{"formula": "Mo2CoS4", "sg": "C2/m", "case": "+1.5% biaxial strain in the (001) plane, other dimensions held", "xc": "GGA-PBEsol", "mean distance to the nearest neighbour [Å]": 2.314, "shortest distance from S to its first shell of neighbours [Å]": 2.276, "longest distance from S to its first shell of neighbours [Å]": 2.580}
{"formula": "rock-salt scandium nitride", "case": "+2.25% shear, axes [110] and [001]", "xc": "GGA-PBEsol", "mean distance to the nearest neighbour [Å]": 2.236, "shortest distance from Sc to its first shell of neighbours [Å]": 2.236, "longest distance from Sc to its first shell of neighbours [Å]": 2.236}
{"formula": "HfTaNbN₃", "sg": "I4mm, #107", "case": "same cell size and shape as HfTaNbC₃", "xc": "GGA-PBEsol", "mean distance to the nearest neighbour [Å]": 2.192, "mean distance from the N site to its 6 nearest neighbours [Å]": 2.250}
{"formula": "GaSbSe₂Te", "case": "nanosheet", "xc": "GGA-PBEsol", "mean distance to the nearest neighbour [Å]": 2.718, "height between the outermost atoms [Å]": 6.718, "lattice constant a [Å]": 3.935, "mean distance from the Ga site to its 6 nearest neighbours [Å]": 2.752}
{"formula": "cubic calcium titanate", "case": "(001) plane strained biaxially by +2%, remaining dimensions unchanged", "xc": "GGA-PBE", "mean distance to the nearest neighbour [Å]": 2.122, "shortest distance from O to its first shell of neighbours [Å]": 1.940, "longest distance from O to its first shell of neighbours [Å]": 1.979}
{"formula": "CsGeBrI2", "sg": "P4/mmm", "case": "on the lattice of CsGeClI2", "xc": "GGA-PBEsol", "mean distance to the nearest neighbour [Å]": 3.006, "mean distance from the Br site to its 2 nearest neighbours [Å]": 2.588}
{"formula": "SrTl₂", "sg": "P6₃/mmc, #194", "case": "same cell size and shape as BaTl₂", "xc": "GGA-PBEsol", "mean distance to the nearest neighbour [Å]": 3.250, "mean distance from the Sr site to its 14 nearest neighbours [Å]": 3.766}
{"formula": "Ti₂IrPtSi₄", "sg": "Pm, #6", "case": "+0.75% shear, axes [010] and [100]", "xc": "GGA-PBEsol", "mean distance to the nearest neighbour [Å]": 2.393, "shortest distance from Ir to its first shell of neighbours [Å]": 2.397, "longest distance from Ir to its first shell of neighbours [Å]": 2.582}
{"formula": "ordered SbCl₁.₅Br₁.₅", "sg": "Pm, #6", "case": "same cell size and shape as Ru₂Cl₃Br₃", "xc": "PBE+D3(BJ)", "mean distance to the nearest neighbour [Å]": 2.695, "mean distance from the Sb site to its 6 nearest neighbours [Å]": 2.708}
{"formula": "Ruddlesden-Popper Sr₂ZrO₄", "sg": "I4/mmm, #139", "case": "(001) plane strained biaxially by -4.5%, remaining dimensions unchanged", "xc": "r²SCAN", "mean distance to the nearest neighbour [Å]": 2.126, "shortest distance from Zr to its first shell of neighbours [Å]": 1.969, "longest distance from Zr to its first shell of neighbours [Å]": 2.120}
{"formula": "TaVMo₂Se₈", "case": "nanosheet", "xc": "GGA-PBE", "mean distance to the nearest neighbour [Å]": 2.531, "height between the outermost atoms [Å]": 3.352, "lattice constant a [Å]": 6.723, "lattice constant b [Å]": 11.70, "mean distance from the V site to its 6 nearest neighbours [Å]": 2.515}
{"formula": "ordered GaAs₀.₇₅P₀.₂₅", "sg": "P4̄3m, #215", "case": "same cell size and shape as In₄As₃P", "xc": "GGA-PBE", "mean distance to the nearest neighbour [Å]": 2.631, "mean distance from the Ga site to its 4 nearest neighbours [Å]": 2.654}